Cs2RbBiCl6 (P21/c) by r2SCAN+rVV10 -> calculated E_g 4.5 eV
H-type La2Si2O7 (P-1) by r2SCAN shifted to the HSE06 gap -> RI at 589 nm (39° from the c axis) 1.79, 589 nm refractive index along an indicatrix axis inclined at 26° to b 1.80, refractive index n at 32° from [100] (λ = 589 nm) 1.82
LaAu2ZnAl2 (P-3m1) by r²SCAN -> unscreened free-electron (Drude) plasma energy 5.17 eV, unscreened plasma energy (minimum over polarisation directions) 3.78 eV, energy of the lowest plasmon mode 12.90 eV, −Re(ε)/Im(ε) at a wavelength of 633 nm 0.23, solar absorptance α_s (opaque) 39 %, daylight transmittance of a 10 nm film 25 %
BaAu2Si2 (Fddd) by r²SCAN -> atomic volume 23 Å³/atom